According to transition-state theory on rev-vdW-DF2//r2SCAN+rVV10 (no better than guessing on published processes), the initial uptake of tricarbonyl(trimethylenemethane)ruthenium after the inhibitor butylamine (100 Pa; a full layer wherever it stays) on bare TiN(100) surface versus an amorphous SiO$_2$ surface with 4.1 OH per nm² (P$_{prec}$ = 10 Pa) (remark: this method missed its lab check on sticking probabilities; first steps on ideal surfaces, not a film's selectivity; one patch of a glass that a learned potential made; the reference surface relaxed to a lower form; the slab has a lower form; this approach missed its lab check on selectivity; uptake on TiN(100) may be too low) has an orders of magnitude in uptake-rate ratio, TiN(100) over SiO$_2$, at 150 °C of -43.2.